Calculations on H in an interstitial position in AgHg2AlS4 [I-42m, no. 121] with the study of a defect in HSE06 (with r²SCAN's lattice and size correction) yield a HSE06 ΔE_form(H_i, q = +1) at the top of the valence band with the chemical potential taken from H2 gas of -0.18 eV.
With the study of a defect in HSE06 (with r²SCAN's lattice and size correction), we obtain for H in an interstitial position in Y2ScN3 [P-3m1, no. 164] a HSE06 ΔE_form(H_i, q = +1) at the top of the valence band with the chemical potential taken from H2 gas of -0.26 eV.
With the study of a defect in HSE06 (with r²SCAN's lattice and size correction), we obtain for H in an interstitial position in Cu2HgSnTeS3 [Cm, no. 8] a HSE06 ΔE_form(H_i, q = +1) at the top of the valence band with the chemical potential taken from H2 gas of 0.81 eV.
Calculations on H in an interstitial position in Hg3SeS2 [Cc, no. 9] with the study of a defect in HSE06 (with r²SCAN+rVV10's lattice and size correction) yield a HSE06 ΔE_form(H_i, q = +1) at the top of the valence band with the chemical potential taken from H2 gas of 0.25 eV.
With the study of a defect in HSE06 (with r²SCAN's lattice and size correction), we obtain for H in an interstitial position in AgCuHgGeTe4 [I-4, no. 82] a HSE06 ΔE_form(H_i, q = +1) at the top of the valence band with the chemical potential taken from H2 gas of 1.24 eV.